Computed values

CdCaF$_{4}$ in I4$_{1}$/amd, No. 141 was studied in HSE06, where its electron effective mass equals 0.53 electron masses. GaAl4P5 in I-4 was studied in GGA-PBEsol (remark: doubtful), where its electron effective mass equals 0.32 electron masses. K$_{2}$Mg$_{2}$PBi in P4mm, No. 99 was studied in GGA-PBEsol, where its electron effective mass equals 0.12 electron masses. SnCdGe$_{2}$O$_{6}$ in R3, No. 146 was studied in r²SCAN, where its electron effective mass equals 0.87 electron masses. PbCaSeO$_{6}$ in P312, No. 149 was studied in HISS+SOC, where its electron effective mass equals 0.44 electron masses. Zn$_{3}$BeS$_{4}$ in P$\bar{4}$m2, No. 115 was studied in TASK, where its electron effective mass equals 0.38 electron masses. Within r²SCAN, Al$_{2}$Ga$_{2}$B$_{3}$P$_{7}$ in I$\bar{4}$m2, No. 119 (remark: doubtful) is found to have an electron effective mass of 0.32 electron masses. Within r²SCAN, Pb$_{3}$CaTe$_{2}$Br$_{4}$ in Pm, No. 6 is found to have an electron effective mass of 0.41 electron masses. Within r2SCAN+D3(BJ)-ATM, ZrTiS$_{3}$Se in Cm, No. 8 (remark: doubtful) is found to have an electron effective mass of 0.66 electron masses. Within HSE06, Zn$_{3}$Hg$_{2}$S$_{2}$Te$_{3}$ in R3m, No. 160 (remark: doubtful: the gap is so narrow that the bands may be inverted) is found to have an electron effective mass of 0.07 electron masses. GaInCuAuTe$_{2}$Se$_{2}$ in P1, No. 1 was studied in r²SCAN (remark: doubtful: the gap is so narrow that the bands may be inverted), where its electron effective mass equals 0.05 electron masses. ZnCdGa4O8 in C2/m was studied in r²SCAN, where its electron effective mass equals 0.23 electron masses. Be$_{3}$MgS$_{2}$Te$_{2}$ in R3m, No. 160 was studied in GGA-PBEsol, where its electron effective mass equals 0.38 electron masses. Within r²SCAN, In$_{2}$Tl$_{2}$RbCs$_{3}$Te$_{4}$ in Pm, No. 6 (remark: doubtful: two programs disagree under PBEsol) is found to have an electron effective mass of 0.69 electron masses. Within GGA-PBEsol, ZrAu$_{2}$Cl$_{6}$ in P$\bar{3}$m1, No. 164 (remark: doubtful) is found to have an electron effective mass of 0.37 electron masses. Pb$_{3}$SrO$_{4}$ in Pm, No. 6 was studied in r2SCAN+rVV10, where its electron effective mass equals 0.35 electron masses.